At the PBE0-D3(BJ)/SMD//B3LYP-D4 level, Ge–O scission in SiGe oxide by F⁻(aq) (cluster model: Ge(OH)3-OSiH3) (1 M etchant, 6 more waters treated explicitly, associative channel) (remark: this method missed its lab check; the change with temperature is unreliable) shows a log10 of the Eyring rate per bond in s⁻¹ (80 °C, 1 mol/L of etchant) of 4.0. According to PBE0-D3(BJ)/SMD//B3LYP-D4, the cleavage of the W–O bond by H3PO4 in water for the WO2(OH)-OWO2OH cluster model of WO3 (pathway with the entering group first bound to the metal, at 1 M etchant with 4 more explicit waters) (remark: this method missed its lab check; the change with temperature is unreliable; B3LYP-D4 and ωB97M-V disagree, so the saddle may be misplaced; the metal has fewer neighbors than in many solids, so may react far more easily than its film; the metal may hold too few waters; ωB97M-V's barriers on metals are below measured ones; forms with a further bridge, which can be much lower, were left out) has a log10 of the Eyring rate per bond in s⁻¹ (80 °C, 1 mol/L of etchant) of 6.3 and a log10 of the Eyring rate per bond in s⁻¹ (160 °C, 1 mol/L of etchant) of 7.4. According to LC-ωPBE-D3(BJ)/SMD//B3LYP-D4, the NH3-assisted Si(NHSiH3)2(NH2)-NHSiH3 + H2O reaction (aqueous Si–N cleavage, silicon nitride cluster model) (1 M etchant, 3 more waters treated explicitly, associative channel) (remark: this method missed its lab check; the change with temperature is unreliable; ωB97M-V's Si-N barriers are far below those from measured etch rates) has a log10 of the Eyring rate per bond in s⁻¹ (80 °C, 1 mol/L of etchant) of 1.6. At the PBE0-D3(BJ)/SMD//B3LYP-D4 level, the Si-H bond of SiH(SiH3)2-H, a cluster model of Si, cleaved in water by OH⁻ with N(CH3)4⁺ (extra explicit H2O: 3, etchant: 1 mol/L, preassociated, mechanism: associative) (remark: this method missed its lab check; the change with temperature is unreliable; rough, as its top isn't a saddle) shows a log10 of the Eyring rate per bond in s⁻¹ (80 °C, 1 mol/L of preassociated etchant) of 1.1. At the PBE0-D3(BJ)/SMD//B3LYP-D4 level, NH3-assisted hydrolysis of the Si–Ge bond in the SiGe cluster model Si(GeH3)2(OH)-GeH3 in aqueous solution (extra explicit H2O: 3, etchant: 1 mol/L, pathway: direct, no adduct) (remark: this method missed its lab check; the change with temperature is unreliable; ωB97M-V's barriers for Ge and SiGe are far above those from measured etch rates) shows a log10 of the Eyring rate per bond in s⁻¹ (80 °C, 1 mol/L of etchant) of 3.4. At the r2SCAN-D4/SMD//B3LYP-D4 level, the Ge-Ge bond-breaking step in germanium etching by aqueous F⁻ (cluster model GeH2(GeH3)-GeH3) (extra explicit H2O: 2, etchant: 1 mol/L, pathway: direct, no adduct) (remark: this method missed its lab check; the change with temperature is unreliable; ωB97M-V's barriers for Ge and SiGe are far above those from measured etch rates) shows a log10 of the Eyring rate per bond in s⁻¹ (80 °C, 1 mol/L of etchant) of -7.7. At the r2SCAN-D4/SMD//B3LYP-D4 level, the aqueous-phase Si–O bond cleavage of Si(NH2)3–OSiH3 (silicon oxynitride cluster) by F⁻ in the presence of NH4⁺ (extra explicit H2O: 3, etchant: 1 mol/L, preassociated, mechanism: associative) (remark: this method missed its lab check; the change with temperature is unreliable; probably overstates the barrier, as another protonated group would leave first) shows a log10 of the Eyring rate per bond in s⁻¹ (80 °C, 1 mol/L of preassociated etchant) of 2.4. According to r2SCAN-D4/SMD//B3LYP-D4, the aqueous Zr(OH)3-OZr(OH)3 + HF2⁻ reaction (Zr–O cleavage, ZrO2 cluster model) (pathway with the entering group first bound to the metal, at 1 M etchant with 3 more explicit waters) (remark: this method missed its lab check; the change with temperature is unreliable; the metal has fewer neighbors than in many solids, so may react far more easily than its film; the metal may hold too few waters; ωB97M-V's barriers on metals are below measured ones; forms with a further bridge, which can be much lower, were left out) has a log10 of the Eyring rate per bond in s⁻¹ (80 °C, 1 mol/L of etchant) of 6.4. According to LC-ωPBE-D3(BJ)/SMD//B3LYP-D4, the aqueous cleavage of the Si-O bond of Si(CH2Cl)(CH3)2-OSiH3 (a cluster model of a silylated oxide or low-k film) by HF with H3O⁺ (3 additional explicit water molecules, 1 M preassociated etchant, direct pathway without adduct formation) (remark: this method missed its lab check; the change with temperature is unreliable) has a log10 of the Eyring rate per bond in s⁻¹ (80 °C, 1 mol/L of preassociated etchant) of -1.4. According to LC-ωPBE-D3(BJ)/SMD//B3LYP-D4, the aqueous cleavage of the Y-O bond of Y(OH)2(H2O)-OSi(OH)3 (a cluster model of a silicate of Y) by HF (3 further explicit waters, etchant at 1 mol/L, a path on which the metal first binds the new group) (remark: this method missed its lab check; the change with temperature is unreliable; the metal has fewer neighbors than in many solids, so may react far more easily than its film; the metal may hold too few waters; ωB97M-V's barriers on metals are below measured ones; forms with a further bridge, which can be much lower, were left out) has a log10 of the Eyring rate per bond in s⁻¹ (80 °C, 1 mol/L of etchant) of 7.9. At the ωB97M-V/C-PCM//B3LYP-D4 level, the aqueous cleavage of the Ge-F bond of Ge(OH)3-F by HF (3 further explicit waters, etchant at 1 mol/L, associative path) (remark: this method missed its lab check; the change with temperature is unreliable) shows a log10 of the Eyring rate per bond in s⁻¹ (80 °C, 1 mol/L of etchant) of 7.5. At the PBE0-D3(BJ)/SMD//B3LYP-D4 level, the aqueous cleavage of the Si-O bond of Si(OH)2-O in the ring Si(OH)2O(SiH2O)3 (a cluster model of SiO2) by F⁻ with NH4⁺ (extra explicit H2O: 3, etchant: 1 mol/L, preassociated, mechanism: associative) (remark: this method missed its lab check; the change with temperature is unreliable) shows a log10 of the Eyring rate per bond in s⁻¹ (80 °C, 1 mol/L of preassociated etchant) of 2.1. According to LC-ωPBE-D3(BJ)/SMD//B3LYP-D4, the aqueous oxidation of the Si-H bond of Si-H on the dimer of a nine-atom cage cut from Si(100) and capped with H (a cluster model of silicon) by peracetic acid (oxidation in a single elementary step, 1 molar etchant, 3 more waters included explicitly) (remark: this method missed its lab check) has a log10 of the Eyring rate per bond in s⁻¹ (25 °C, 1 mol/L of etchant) of -14.1. According to r2SCAN-D4/SMD//B3LYP-D4, the aqueous oxidation of the Si-Si bond of SiF3-SiH2PH2 (a cluster model of phosphorus-doped silicon) by HO2⁻ (3 additional explicit water molecules, 1 M etchant, stepwise oxidation) (remark: this method missed its lab check; the change with temperature is unreliable) has a log10 of the Eyring rate per bond in s⁻¹ (80 °C, 1 mol/L of etchant) of 9.1. According to r2SCAN-D4/SMD//B3LYP-D4, Si–O bond scission of Si(CH3)2–O by aqueous HF2⁻ in cyclic Si(CH3)2O(SiH2O)2 (cluster model for a low-dielectric-constant organosilicate) (1 M etchant, 3 more waters treated explicitly, associative channel) (remark: this method missed its lab check; the change with temperature is unreliable) has a log10 of the Eyring rate per bond in s⁻¹ (80 °C, 1 mol/L of etchant) of -1.5. According to PBE0-D3(BJ)/SMD//B3LYP-D4, Si(SiH3)(OH)2-H + H2O (aqueous Si–H cleavage, H3PO4-assisted, Si cluster model) (1 M etchant, 3 more waters treated explicitly, associative channel) (remark: this method missed its lab check; the change with temperature is unreliable) has a log10 of the Eyring rate per bond in s⁻¹ (80 °C, 1 mol/L of etchant) of -0.4 and a log10 of the Eyring rate per bond in s⁻¹ (160 °C, 1 mol/L of etchant) of 0.2.